Computed values

[rev-vdW-DF2//r2SCAN+rVV10] a-HfO2 slab with 6.7 surface OH per nm², reaction [C2H5O]* + Hf(NEtMe)4 → NEtMe* + [C2H5O]Hf(NEtMe)3 (Hf(NEtMe)4 = tetrakis(ethylmethylamido)hafnium) at a full inhibitor layer of ethanol (bound by EtOH + OH* → C2H5O* + H2O; 5.9 per nm²), simulation cell cross-section 1.19 nm² (remark: not checked against measurements; one patch of a glass that a learned potential made): reaction energy from the separated reactants to the adsorbed products = -0.10 eV, reaction energy from the separated reactants to the separated products = 0.40 eV
[HSE06-D3(BJ)//r2SCAN+rVV10] wz-CoO(0001) with 5.7 bridging OH nm⁻², as a model of the native oxide on cobalt, reaction MoO2Cl2 → MoO2Cl2* (between the inhibitors) at a full inhibitor layer of 3-hexyne (bound by hexyne + H* → C6H11*; 2.8 per nm²), less one molecule per cell,, simulation cell cross-section 1.40 nm² (remark: not checked against measurements; a surface atom is drawn up, over an unknown barrier; the reference layer relaxed to a lower form): reaction energy from the separated reactants to the adsorbed products = -2.18 eV
[optB88-vdW//r2SCAN+rVV10] pristine NiSi(010) in the Pnma setting, where b is the smallest lattice parameter, reaction Hf(NMe2)4 → Hf(NMe2)3* + NMe2* (with further changes of bonds; Hf(NMe2)4 = tetrakis(dimethylamido)hafnium), simulation cell cross-section 1.13 nm² (remark: not checked against measurements; other bonds change too; the slab has a lower form): reaction energy from the separated reactants to the adsorbed products = -3.36 eV
[ωB97M-V//r2SCAN+rVV10] amorphous SiO2 with 4.1 OH per nm² after the reaction O-H* + CoCp(CO)2 → O-Co(CO)2* + CpH, reaction Co(CO)2* + H2 → CoH(CO)2* + H* (with that H on an atom that held the fragment), simulation cell cross-section 1.45 nm² (remark: not checked against measurements; one patch of a glass that a learned potential made; other bonds change too; the precursor's own reaction is doubtful; the slab has a lower form): reaction energy from the separated reactants to the adsorbed products = 0.30 eV
[rev-vdW-DF2//r2SCAN+rVV10] amorphous-like RuO2 layer on Ru(0001) with 3.8 surface OH per nm² (modelling Ru's native oxide), reaction HfCl4 → HfCl3* + Cl* at a full inhibitor layer of pyridine (bound by pyridine → pyridine*; 1.9 per nm²), simulation cell cross-section 1.57 nm² (remark: not checked against measurements; its electronic state is in doubt; one patch of a glass that a learned potential made; the reference layer relaxed to a lower form): reaction energy from the separated reactants to the adsorbed products = -2.53 eV
[rev-vdW-DF2//r2SCAN+rVV10] native oxide of molybdenum, modeled as amorphous MoO3 with 4.1 OH per nm², reaction Ru(tmm)(CO)3 → Ru(tmm)(CO)2* + CO (Ru(tmm)(CO)3 = tricarbonyl(trimethylenemethane)ruthenium) at a full inhibitor layer of ethanol (bound by EtOH + OH* → C2H5O* + H2O; 3.4 per nm²), less one molecule per cell,, simulation cell cross-section 1.46 nm² (remark: not checked against measurements; one patch of a glass that a learned potential made): reaction energy from the separated reactants to the adsorbed products = 0.65 eV, reaction energy from the separated reactants to the separated products = 0.76 eV
[r2SCAN+rVV10] Si0.5Ge0.5(100) with OH on the Si end and H on the Ge end of each dimer, placed on alternate sides of the row, reaction O-H* + MoF6 → O-MoF5* + HF, simulation cell cross-section 1.22 nm² (remark: not checked against measurements; one random arrangement of the alloy): reaction energy from the separated reactants to the adsorbed products = -1.26 eV, reaction energy from the separated reactants to the separated products = -0.87 eV, byproduct desorption energy, E_des = 0.39 eV
[r2SCAN+rVV10] β-Si3N4(0001) with 6.0 OH and 6.0 NH per nm², carrying the product of Ru(chd)(CO)3 → Ru(chd)(CO)2* + CO, reaction Ru(chd)(CO)2* + H2 → RuH(CO)2(chd·H)* (and then RuC8H10O2 leaves to the gas), 1.50 nm² cell (remark: not checked against measurements; the reference surface relaxed to a lower form; the slab has a lower form): reaction energy from the separated reactants to the adsorbed products = -0.58 eV, reaction energy from the separated reactants to the separated products = 0.21 eV, byproduct desorption energy, E_des = 0.79 eV
[rev-vdW-DF2//r2SCAN+rVV10] bare Ru(0001), reaction Hf(MeCp)2Me2 → Hf(MeCp)Me2* + MeCp* (Hf(MeCp)2Me2 = dimethylbis(methylcyclopentadienyl)hafnium) at a full inhibitor layer of aniline (bound by aniline → C6H6N* + ½ H2; 1.9 per nm²), less one molecule per cell,, 1.57 nm² cell (remark: not checked against measurements; other bonds change too): reaction energy from the separated reactants to the adsorbed products = -1.95 eV
[RPBE//r2SCAN+rVV10] bare copper(111), reaction Ru(acac)2(CO)2 → Ru(acac)(CO)2* + acac* (Ru(acac)2(CO)2 = bis(acetylacetonato)dicarbonylruthenium), simulation cell cross-section 1.48 nm² (remark: not checked against measurements): reaction energy from the separated reactants to the adsorbed products, with the surface annealed = 1.70 eV
[HSE06-D3(BJ)//r2SCAN+rVV10] amorphous TiO2 with 4.1 OH per square nanometre, following O-H* + MoOCl4 → O-MoOCl3* + HCl, reaction MoOCl3* + H2 → MoHOCl2* + HCl, simulation cell cross-section 1.46 nm² (remark: not checked against measurements; one patch of a glass that a learned potential made): reaction energy from the separated reactants to the adsorbed products = 0.44 eV, reaction energy from the separated reactants to the separated products = 0.84 eV, byproduct desorption energy, E_des = 0.40 eV
[RPBE//r2SCAN+rVV10] TiN(111), with a full layer of O in the places of the next N, and H on one O in three, carrying the product of O-H* + Ru(dmbd)(CO)3 → O-Ru(CO)3(dmbd·H)*, reaction Ru(CO)3(dmbd·H)* + H2 → RuH(CO)3* + dmbd·H2, simulation cell cross-section 0.93 nm² (remark: not checked against measurements; other bonds change too; the reference surface relaxed to a lower form): reaction energy from the separated reactants to the adsorbed products = 0.60 eV, byproduct desorption energy, E_des = -0.66 eV
[rev-vdW-DF2//r2SCAN+rVV10] Cu2O(100) with bridging OH at an areal density of 5.6/nm², standing in for copper's native oxide, reaction Ru(EtCp)2 → C14H17Ru* + H* (by C-H scission, and then H2O leaves to the gas; Ru(EtCp)2 = bis(ethylcyclopentadienyl)ruthenium) at a full inhibitor layer of 3-hexyne (bound by hexyne + H* → C6H11*; 2.8 per nm²), simulation cell cross-section 1.43 nm² (remark: not checked against measurements): reaction energy from the separated reactants to the adsorbed products = 1.42 eV, reaction energy from the separated reactants to the separated products = 1.34 eV
[RPBE//r2SCAN+rVV10] bare molybdenum(110), reaction C11H19O2* + H2 → Hthd + H* at a full inhibitor layer of 2,2,6,6-tetramethyl-3,5-heptanedione (enol) (bound by Hthd → C11H19O2* + ½ H2; 1.3 per nm²), simulation cell cross-section 1.54 nm² (remark: r2SCAN+rVV10 missed its lab check on layers' densities and losses): reaction energy from the separated reactants to the adsorbed products = 0.51 eV, reaction energy from the separated reactants to the separated products = -0.18 eV, byproduct desorption energy, E_des = -0.69 eV
[r2SCAN+rVV10] amorphous Al2O3 with 7.2 OH per nm², reaction [C8H17O3P]H* + MoO2Cl2 → [C8H17O3P]MoO2Cl* + HCl at a full inhibitor layer of octylphosphonic acid (bound by OctPO3H2 → OctPO3H2*; 4.5 per nm²), 1.11 nm² cell (remark: not checked against measurements; a chelated product may be lower; one patch of a glass that a learned potential made; the reference layer relaxed to a lower form; the slab has a lower form): reaction energy from the separated reactants to the separated products = 1.15 eV
[r2SCAN+rVV10] bare W(110), reaction MoCl5 → MoCl4* + Cl* at a full inhibitor layer of benzoic acid (bound by PhCOOH → C7H5O2* + ½ H2; 2.0 per nm²), less one molecule per cell,, 1.48 nm² cell (remark: not checked against measurements): reaction energy from the separated reactants to the adsorbed products = -7.05 eV
[rev-vdW-DF2//r2SCAN+rVV10] bare cobalt(0001), reaction Mo(cht)(CO)3 → C10H7MoO3* + H* (by C-H scission; Mo(cht)(CO)3 = tricarbonyl(cycloheptatriene)molybdenum), simulation cell cross-section 0.84 nm² (remark: not checked against measurements; other bonds change too): reaction energy from the separated reactants to the adsorbed products = -2.36 eV
[optB88-vdW//r2SCAN+rVV10] AlN(0001), with NH2 on three in four of the top Al atoms and NH3 on the rest, carrying the product of N-H* + Ru(acac)3 → N-Ru(acac)2* + Hacac, reaction Ru(acac)2* + H2 → RuH(acac)* + Hacac, simulation cell cross-section 1.00 nm² (remark: not checked against measurements; the gaseous product is hardly bound there; the polar slab has an unscreened field; the precursor's own reaction is doubtful): reaction energy from the separated reactants to the adsorbed products = 0.92 eV
[HSE06-D3(BJ)//r2SCAN+rVV10] a-Ta2O5 slab with 4.7 surface OH per nm², reaction O-H* + MoCp2H2 → O-MoH(C5H5)2* + H2 (MoCp2H2 = bis(cyclopentadienyl)dihydridomolybdenum), simulation cell cross-section 1.27 nm² (remark: not checked against measurements; a structure isn't fully relaxed; one patch of a glass that a learned potential made; the slab has a lower form): reaction energy from the separated reactants to the adsorbed products = -1.17 eV, reaction energy from the separated reactants to the separated products = -1.07 eV, byproduct desorption energy, E_des = 0.09 eV
[rev-vdW-DF2//r2SCAN+rVV10] Si(100)-(2×1):H with one H per dimer atom, reaction Hf(OiPr)4 → HfC12H28O4(H)* (in which the surface's Si-H bond parts, with what it took from the surface in brackets; Hf(OiPr)4 = tetraisopropoxohafnium), simulation cell cross-section 2.36 nm² (remark: not checked against measurements; other bonds change too): reaction energy from the separated reactants to the adsorbed products = -0.36 eV
[r2SCAN+rVV10] bare TaN(100) (cubic, distorted), reaction MoO2Cl2 → MoO2Cl* + Cl* at a full inhibitor layer of aniline (bound by aniline → C6H6N* + ½ H2; 3.9 per nm²), less one molecule per cell,, simulation cell cross-section 1.54 nm² (remark: not checked against measurements; its electronic state is in doubt; the ideal slab's distortion is peculiar to this cell): reaction energy from the separated reactants to the adsorbed products = -6.75 eV
[rev-vdW-DF2//r2SCAN+rVV10] bare Pt(111), reaction Ru(tmm)(CO)3 → C7H5O3Ru* + H* (by C-H scission; Ru(tmm)(CO)3 = tricarbonyl(trimethylenemethane)ruthenium) at a full inhibitor layer of 3-hexyne (bound by hexyne → C6H9* + ½ H2; 3.0 per nm²), 1.67 nm² cell (remark: not checked against measurements): reaction energy from the separated reactants to the adsorbed products = 1.83 eV
[HSE06-D3(BJ)//r2SCAN+rVV10] (0001)-oriented wurtzite ZnO with a hydroxyl-terminated surface carrying 5.6 bridged OH groups/nm², reaction O-H* + MoCl5 → O-MoCl4* + HCl, simulation cell cross-section 1.08 nm² (remark: not checked against measurements; the polar slab has an unscreened field): reaction energy from the separated reactants to the adsorbed products = -3.58 eV, reaction energy from the separated reactants to the separated products = -3.23 eV, byproduct desorption energy, E_des = 0.34 eV